First-principles data

In5AlN4Sb2 (space group P3m1, trigonal) by WC -> average DOS within approximately ±0.4 eV of the Fermi level 0.248 states/eV per atom
Ge3Sc2Se3Te3 (space group R3m, rhombohedral) by HSE06 -> average DOS within approximately ±0.4 eV of the Fermi level 0.127 states/eV per atom
NbW3S4Se4 (space group P-6m2), -2% biaxial strain in the (0001) plane by HSE06+D3(BJ) -> average DOS within approximately ±0.4 eV of the Fermi level 0.187 states/eV per atom
Mg2GdAg (space group I4/mmm, tetragonal) by vdW-DF2 -> average DOS within approximately ±0.4 eV of the Fermi level 1.821 states/eV per atom, largest local spin magnetic moment μ_spin 6.843 μ_B
Lu4Ge3 (space group I-43d), at 1.5 GPa by r2SCAN (remark: doubtful: the average over energy may be far from the value at the Fermi level itself, and can even change the other way) -> average DOS within approximately ±0.4 eV of the Fermi level 0.330 states/eV per atom
WTiCrC3 (space group P3m1, trigonal) by optB86b-vdW -> average DOS within approximately ±0.4 eV of the Fermi level 0.555 states/eV per atom, spin polarization P close to the Fermi level 10.32 %, largest local spin magnetic moment μ_spin 0.337 μ_B
C6H12AgN2O8 (space group P-1, triclinic), +2.4% biaxial strain parallel to (001), zero out-of-plane strain by HSE06+D3(BJ) -> average DOS within approximately ±0.4 eV of the Fermi level 0.096 states/eV per atom
PbCa2CuSi2O8 (space group P-3m1, trigonal), lattice fixed to that of BaCa2CuSi2O8 by BLYP (remark: doubtful: the run may have ended in a false, metastable or unconverged electronic or spin state) -> average DOS within approximately ±0.4 eV of the Fermi level 0.343 states/eV per atom, largest local spin magnetic moment μ_spin 0.000 μ_B
r-TiAl2, biaxially strained by +0.75% in the (001) plane by LDA -> average DOS within approximately ±0.4 eV of the Fermi level 0.467 states/eV per atom
Hf2CoIn (space group P4/mmm, tetragonal), opposite spins on successive (100) layers by r2SCAN -> average DOS within approximately ±0.4 eV of the Fermi level 0.750 states/eV per atom, largest local spin magnetic moment μ_spin 1.312 μ_B
Ni2Pd4Au3In3 (space group P3m1) by vdW-DF-C09 -> average DOS within approximately ±0.4 eV of the Fermi level 0.610 states/eV per atom
Hf3Zr2TiAu6 (space group Cmm2, orthorhombic) by r2SCAN+D3(BJ) -> average DOS within approximately ±0.4 eV of the Fermi level 0.487 states/eV per atom